Computed values

At the LAK on r2SCAN geometries level, an O atom (bonded to 2 Ga and 1 Zn at 1.86 to 1.96 Å) in amorphous InGaZnO4 with a low mass density of 5.24 g cm⁻³ (defect-free, quenched sample 8) (remark: such values missed their lab check; a learned potential made the glass) shows a C_Q(¹⁷O) of 4.57 MHz.